First-principles data

When RhPdO2 (R-3m, No. 166) is calculated with r2SCAN meta-GGA, the number of electrons in occupied 4d states per Pd atom is 8.9, the mean energy of the filled palladium 4d states measured from the Fermi level is -2.30 eV, the number of electrons in occupied 4d states per Rh atom is 7.3, the mean energy of the filled rhodium 4d states measured from the Fermi level is -2.91 eV, the number of electrons in occupied 2p states per O atom is 4.9 and the mean energy of the filled oxygen 2p states measured from the Fermi level is -5.73 eV. When Cr3Ba5O12F (P6_3, No. 173) is calculated with r²SCAN+U, the number of electrons in occupied 2p states per F atom is 5.7 and the mean energy of the filled fluorine 2p states measured from the valence band edge is -4.60 eV. We ran r²SCAN+rVV10 on C14H8BrFe2NO6S2 (P-1) and found that its number of electrons in occupied 2p states per C atom is 2.5, its mean energy of the filled carbon 2p states measured from the valence band edge is -6.01 eV, its number of electrons in occupied 2p states per O atom is 4.4, its mean energy of the filled oxygen 2p states measured from the valence band edge is -6.98 eV, its number of electrons in occupied 3p states per S atom is 4.2 and its mean energy of the filled sulfur 3p states measured from the valence band edge is -3.34 eV. When GaY2Si (P2_1/m, No. 11) is calculated with r2SCAN meta-GGA, the number of electrons in occupied 4d states per Y atom is 2.0, the mean energy of the filled yttrium 4d states measured from the Fermi level is -1.82 eV, the number of electrons in occupied 4s states per Ga atom is 1.1, the mean energy of the filled gallium 4s states measured from the Fermi level is -6.48 eV, the number of electrons in occupied 4p states per Ga atom is 2.4 and the mean energy of the filled gallium 4p states measured from the Fermi level is -2.26 eV. We ran r2SCAN meta-GGA on Al9Ga4Sc11 (Cmmm, No. 65) and found that its number of electrons in occupied 3p states per Al atom is 2.3 and its mean energy of the filled aluminum 3p states measured from the Fermi level is -2.82 eV. We ran r²SCAN+U on UTl2KBr6 (R3, No. 146) and found that its number of electrons in occupied 3p states per K atom is 6.0, its mean energy of the filled potassium 3p states measured from the valence band edge is -14.09 eV, its number of electrons in occupied 6s states per Tl atom is 2.0, its mean energy of the filled thallium 6s states measured from the valence band edge is -5.14 eV, its number of electrons in occupied 6p states per Tl atom is 0.7 and its number of electrons in occupied 6d states per U atom is 1.7. We ran r2SCAN meta-GGA on PtRhVTa (Pmmm, No. 47) and found that its number of electrons in occupied 5d states per Pt atom is 8.8 and its mean energy of the filled platinum 5d states measured from the Fermi level is -4.43 eV. We ran r2SCAN meta-GGA on Pt4HfScGe2 (Amm2, No. 38) and found that its number of electrons in occupied 4s states per Ge atom is 1.4, its mean energy of the filled germanium 4s states measured from the Fermi level is -10.00 eV, its number of electrons in occupied 4p states per Ge atom is 3.0 and its mean energy of the filled germanium 4p states measured from the Fermi level is -4.72 eV. When Ga2Ru3Ti (P4/mmm, No. 123) is calculated with r2SCAN meta-GGA, the number of electrons in occupied 3d states per Ti atom is 2.7, the mean energy of the filled titanium 3d states measured from the Fermi level is -2.36 eV, the number of electrons in occupied 4d states per Ru atom is 7.4, the mean energy of the filled ruthenium 4d states measured from the Fermi level is -2.20 eV, the number of electrons in occupied 4s states per Ga atom is 1.0 and the mean energy of the filled gallium 4s states measured from the Fermi level is -7.35 eV. When La4KTe5 (Immm, No. 71) is calculated with r²SCAN+rVV10, the number of electrons in occupied 3p states per K atom is 6.0, the mean energy of the filled potassium 3p states measured from the Fermi level is -14.96 eV, the number of electrons in occupied 5d states per La atom is 2.1, the number of electrons in occupied 4f states per La atom is 0.2, the mean energy of the filled lanthanum 4f states measured from the Fermi level is -2.20 eV and the number of electrons in occupied 5s states per Te atom is 1.6. When Co2V3W(PO4)6 (P1) is calculated with r²SCAN+U, the number of electrons in occupied 3p states per P atom is 1.0, the mean energy of the filled phosphorus 3p states measured from the valence band edge is -7.02 eV, the number of electrons in occupied 2p states per O atom is 5.0 and the mean energy of the filled oxygen 2p states measured from the valence band edge is -4.87 eV. When Mo3KCs2F12 (R-3m, No. 166) is calculated with r²SCAN+U, the number of electrons in occupied 2p states per F atom is 5.7 and the mean energy of the filled fluorine 2p states measured from the valence band edge is -4.56 eV. When Ag4AuZn5 (P4/mmm) is calculated with r2SCAN meta-GGA, the number of electrons in occupied 4d states per Ag atom is 9.9, the mean energy of the filled silver 4d states measured from the Fermi level is -5.42 eV, the number of electrons in occupied 5d states per Au atom is 9.8, the mean energy of the filled gold 5d states measured from the Fermi level is -5.18 eV, the number of electrons in occupied 3d states per Zn atom is 10 and the mean energy of the filled zinc 3d states measured from the Fermi level is -7.87 eV. We ran r²SCAN+rVV10 on FeBa12Si3S20 (Pm, No. 6) and found that its number of electrons in occupied 5p states per Ba atom is 6.0, its mean energy of the filled barium 5p states measured from the valence band edge is -12.20 eV, its number of electrons in occupied 3d states per Fe atom is 6.3, its mean energy of the filled iron 3d states measured from the valence band edge is -3.70 eV, its number of electrons in occupied 3p states per Si atom is 2.3 and its number of electrons in occupied 3p states per S atom is 5.1. We ran r²SCAN+rVV10 on SnCs4O4 (P2_1/c, No. 14) and found that its number of electrons in occupied 2p states per O atom is 5.2 and its mean energy of the filled oxygen 2p states measured from the valence band edge is -0.79 eV. We ran r2SCAN meta-GGA on Cu4IrY5 (P4/mmm, No. 123) and found that its number of electrons in occupied 4d states per Y atom is 2.2, its mean energy of the filled yttrium 4d states measured from the Fermi level is -2.17 eV, its number of electrons in occupied 5d states per Ir atom is 8.0, its mean energy of the filled iridium 5d states measured from the Fermi level is -2.56 eV, its number of electrons in occupied 3d states per Cu atom is 9.7 and its mean energy of the filled copper 3d states measured from the Fermi level is -3.16 eV.